Calculated properties

HfZrTi2O8 in P2 by PBE (remark: doubtful: it includes the strain energy of another functional's geometry) -> E$_{mix}$ (ref. ZrTiO$_{4}$ and HfTiO$_{4}$, both P2/c) -0.016 meV/atom